Simulation summary

With DD-PBE0 on HSE06 geometries, we obtain for the Vac_Zn defect in InGaZnO4 (IGZO) (P2/m, #10) (Ga and Zn ordered in rows, charge -1, spin 1/2, about Cs symmetry, nucleus: In with 6 O at 2.13 to 2.23 Å, 2.21 Å from the atom with the most spin, mean of 2 alike) (remark: this charge is never the stable one; the isotropic part lacks core polarization) an isotropic part of the ¹¹⁵In hyperfine interaction of -169 MHz and an anisotropic ¹¹⁵In hyperfine interaction constant b (A∥ = a + 2b) of 1.33 MHz.